Computed values

r²SCAN molecular dynamics gives the recoil ejection of GeCl from the surface of bare buckled-dimer Ge(100)-p(2×2) + Cl (3.1 nm⁻²) (recoil: 6.1 eV to whole GeCl, direction: outward normal, Ge-Ge bonds to surface: 3, depth of group's Ge below highest atom: 2.03 Å, cell: 1.28 nm², temperature: 0 K, one trajectory) a z(185.32 fs) − z(0) for GeCl of 3.52 Å and a z(238.91 fs) − z(0) for GeCl of 4.04 Å.
rev-vdW-DF2//r²SCAN+rVV10 predicts that the reaction Zr* + F* + HNMe2(g) → Zr(NMe2)* + HF(g) at a top Zr atom (originally bonded to 6 F) on glassy ZrF4 (1.39 nm² surface cell) (remark: not checked against measurements; one site of one small amorphous model) has an energy change on ligand uptake of 0.72 eV.
r2SCAN predicts that an ordered substitutional alloy with Sc occupying 1/16 of the W sites in tungsten (Im-3m, no. 229) (neutral W15Sc supercell, space group Pm-3m, uniaxial tension along [100], transverse stresses relaxed) has a bond length d of the most stretched W–W pair at a tensile strain of 12.5% of 3.664 Å, a bond length d of the most stretched W–W pair at a tensile strain of 15% of 3.768 Å, a bond length d of the most stretched W–W pair at a tensile strain of 17.5% of 3.878 Å and a bond length d of the most stretched W–W pair at a tensile strain of 20% of 4.002 Å.
r²SCAN + T-matrix and Boltzmann transport predicts that a substitutional Pb impurity at the Ga site (Pb_Ga) in monoclinic gallium(III) oxide (octahedral Ga site, +1 charge state, phonon-carrier scattering neglected, defect concentration 1×10²⁰ cm⁻³, lattice parameters b < c < a) (remark: this method missed its lab check on dopants that give free carriers; the defect's scattering is probably a little low) has a κ_L along a at 300 K of 10.8 W/m·K, a lattice thermal conductivity along the b axis at 300 K of 17.6 W/m·K and a lattice contribution to the thermal conductivity normal to both the a and b axes at 300 K of 13.6 W/m·K.
PBEsol on HSE06 geometries gives a substitutional Mn impurity at the Si site (Mn_Si) in 3C-silicon carbide (3C polytype, charge -2, spin 5/2, about Td symmetry, nucleus: C with 3 Si at 1.82 Å and 1 Mn at 2.06 Å, 2.06 Å from the atom with the most spin, mean of 4 alike) a carbon-13 contact hyperfine coupling of -5.53 MHz, a ¹³C anisotropic hyperfine parameter b (A∥ = a + 2b) of 1.07 MHz and an integrated spin magnetization in the atom's Voronoi volume of 0.055 electrons.
r2SCAN predicts that an O atom (neighbours Ga at 1.86 Å (which has 3 O), Ga at 1.87 Å (4 O), Ga at 2.06 Å (5 O); 2.69 Å from the defect) at an O vacancy with one H 3.6 Å away (charge 0; as H on metal; the missing O was bonded to 2 Ga and 1 Zn; the metals nearest to the vacant site are Ga at 1.6 Å, Ga at 1.8 Å, Zn at 2.1 Å, Ga at 3.2 Å and Ga at 3.3 Å) in amorphous gallium zinc oxide with an atomic Ga:Zn ratio of 2:1 (remark: a learned potential made the glass; this form is never the stable one in HSE06) has a spin-up minus spin-down s-electron count in the atomic PAW sphere of 0.006 electrons and a p-orbital spin population in the atom's PAW sphere of 0.068 electrons.
r²SCAN on HSE06 geometries gives Ba on Hf's site next to Ta on Hf's site in monoclinic HfO2 (P21/c) (charge -2, spin 1/2, about C1 symmetry, nucleus: Ba with 7 O at 2.36 to 2.59 Å, part of the defect, 3.35 Å from the atom with the most spin) an integrated spin magnetization in the atom's Voronoi volume of 0.001 electrons.
HSE06 ΔSCF on r²SCAN+rVV10 geometries gives a C atom (bonded to 3 H and C; one of 4 alike) of intact adsorbed Hf(OEt)4 on amorphous Al2O3 surface at a coverage of 7.2 OH per nm² (areal coverage of 0.45 per square nanometer) (remark: not checked against measurements; one small patch, and a learned potential made the glass; the surface is metastable, as it has a lower form; a bond of the surface opens) a core-level C 1s binding-energy shift (relative to C bonded to 3 H and C in gaseous Hf(OEt)4) of -0.67 eV.